First-principles data

InLiO<sub>2</sub> (P4/mmm, tetragonal), under 10 GPa pressure by vdW-DF2 -> lowest optical phonon at the zone centre (negative if imaginary) -408.6 cm⁻¹
IrSe2 (P-3m1), +2.4% biaxial strain in the (0001) plane, other dimensions held by PBE+D3(BJ) -> lowest optical phonon at the zone centre (negative if imaginary) 146.9 cm⁻¹
AlIn3Sb4 (P-43m) by r²SCAN -> lowest optical phonon at the zone centre (negative if imaginary) 41.40 cm⁻¹
zincblende GeC (F-43m, cubic), under biaxial strain of -2.25% in the (110) plane, other dimensions fixed by PBEsol -> lowest optical phonon at the zone centre (negative if imaginary) 685.1 cm⁻¹, mean electronic relative permittivity 7.681, long-wavelength refractive index (mean over directions) 2.772
ordered Mg<sub>0.5</sub>Cd<sub>0.5</sub>Te (P4/mmm, tetragonal), ε_[001] = -1%, uniaxial by PET-OMAD-S (machine-learned potential) -> lowest optical phonon at the zone centre (negative if imaginary) 23.46 cm⁻¹
GeSi3 (C2/m), at 2 GPa by PET-OMat-S (machine-learned potential) -> lowest optical phonon at the zone centre (negative if imaginary) 88.95 cm⁻¹
Ga<sub>7</sub>N<sub>6</sub>As (R3m, rhombohedral) by PET-OMAD-S (machine-learned potential) -> lowest optical phonon at the zone centre (negative if imaginary) 41.32 cm⁻¹
MoTe<sub>2</sub>, free-standing 2D crystal, biaxial strain ε<sub>∥</sub> = +1% by rev-vdW-DF2 -> lowest optical phonon at the zone centre (negative if imaginary) 114.5 cm⁻¹
TiPbO<sub>3</sub> (R3m, rhombohedral) by PET-OMat-S (machine-learned potential) -> lowest optical phonon at the zone centre (negative if imaginary) 59.42 cm⁻¹
GaInPAs (P3m1, trigonal), biaxially strained by +1% in the (11-20) plane by PET-OMat-S+D3(BJ) (machine-learned potential) -> lowest optical phonon at the zone centre (negative if imaginary) 49.00 cm⁻¹
AlInO<sub>3</sub> (P6<sub>3</sub>/mmc, hexagonal), under 9 GPa pressure by PBE -> lowest optical phonon at the zone centre (negative if imaginary) 92.99 cm⁻¹, mean electronic relative permittivity 3.854, long-wavelength refractive index (mean over directions) 1.963, birefringence (extraordinary less ordinary index) -0.051
ordered In<sub>0.8</sub>Al<sub>0.2</sub>N (I4/mmm, tetragonal) by SevenNet-0 (machine-learned potential) -> lowest optical phonon at the zone centre (negative if imaginary) -307.7 cm⁻¹